[DFT-PBEsol] orthorhombic LaTaN₂O in Fmmm, ε = +2% along [010], all other strain components zero (remark: doubtful): directional harmonic mean hole mass ⟨1/mh*⟩⁻¹ = 0.299 m0
[SCAN] rhombohedral NaBiTiSnO₆ in R3, ε = -3% along [112̄0], all other strain components zero: directional harmonic mean hole mass ⟨1/mh*⟩⁻¹ = 1.577 m0